First-principles data

According to PBE0-1/3, an Al-for-Zn substitution in monoclinic Lu2 O4 Zn1 in No. 12 (site fraction 1/4) has a calculated E_LUMO − E_HOMO of 2.408 eV, a M_tot per cell of 1 μB and a largest single-site spin moment (m_max) of 0.071 μB.
At the HSE06 hybrid DFT level, monoclinic As2 Bi1 La6 P3 in No. 12 shows a calculated E_LUMO − E_HOMO of 0.000 eV.
According to TM, P substituting for O (site 7 of 8) in Ca2Ru3O8 in P1 (1 in 16) (remark: doubtful: the moment doesn't fit the electron count, so bands are partly filled on this k-mesh) has a calculated E_LUMO − E_HOMO of 0.000 eV.
At the DFT-LDA level, a Fe-for-Si substitution in high-pressure clinoenstatite (magnesium metasilicate) (dopant: Fe, 25%) shows a calculated E_LUMO − E_HOMO of 0.528 eV.
According to r²SCAN+D3(BJ), the neutral In vacancy (site 2 of 7) in monoclinic As6 Ga1 In7 Sb2 in No. 6 (32-atom host supercell) (remark: doubtful: the moment doesn't fit the electron count, so bands are partly filled on this k-mesh) has a calculated E_LUMO − E_HOMO of 0.000 eV.
According to r²SCAN+D3(BJ), CdSe in Fm-3m has a calculated E_LUMO − E_HOMO of 0.000 eV.
At the HSE06 hybrid DFT level, Bi substituting for Cd in chalcopyrite CdSiAs2 in I-42d (12.5% Bi) shows a calculated E_LUMO − E_HOMO of 0.000 eV.
According to HSE06 hybrid DFT, the neutral O vacancy in tetragonal Ag1 O2 Rb5 Te1 in No. 123 (36-atom host supercell) has a calculated E_LUMO − E_HOMO of 1.172 eV.